Simulation summary

Cd6ZnHg3Se2Te8 in Pm / Stillinger-Weber (force field) / atomic volume 32.0 Å^3/atom
V3Mo3Sb2 in R32 / PET-OMAD-S (machine-learned potential) / atomic volume 15.3 Å^3/atom
SnBi₄SiO₁₀ in Cm / SevenNet-0+D3(BJ) (machine-learned potential) / atomic volume 14.8 Å^3/atom
AgAu₄Mn in P4/mmm / r²SCAN (remark: not the ground state) / atomic volume 17.3 Å^3/atom
ZrBaAs₂O₈ in C2/m / GGA-PBEsol / atomic volume 16.1 Å^3/atom
Ga₃Y₂LaIn₃ in Amm2 / PET-OMAD-S (machine-learned potential) / atomic volume 23.0 Å^3/atom
Rb₃CsF₈ in Immm / HISS+SOC / atomic volume 19.6 Å^3/atom
PdPt₄Zr in Cmcm / r²SCAN / atomic volume 15.9 Å^3/atom
MoWSe₂Te₂ in C2/m / rev-vdW-DF2 / atomic volume 22.9 Å^3/atom
Ni₃Fe₂Hf in Imm2 / r²SCAN / atomic volume 12.7 Å^3/atom
DyMn2Ge2 in I4/mmm / GGA-PBEsol / atomic volume 16.1 Å^3/atom
GaAl2As2Sb in Imm2 / GGA-PBEsol / atomic volume 24.8 Å^3/atom